HSE run on K2LiAlP2 [Ibam], (010) surface, ending in K over P, from the bulk band edges (remark: The ionisation energy lies outside the usual range, so it may be wrong) finished: VBM depth below vacuum = 2.05 eV
HSE run on double perovskite Ca2NiO6W (010) surface, terminated by O over O, from the bulk band edges finished: VBM depth below vacuum = 7.47 eV
r²SCAN run on Ag2GeO3 [P212121], (010) surface, ending in Ag over O and AgGe, from the bulk band edges finished: VBM depth below vacuum = 6.12 eV
r²SCAN run on BiGa2S4 (101) surface [P4/nnc], terminated by a half layer of S over a half layer of Ga, a half layer of S, S, Ga, S and Bi, from the bulk band edges finished: VBM depth below vacuum = 6.58 eV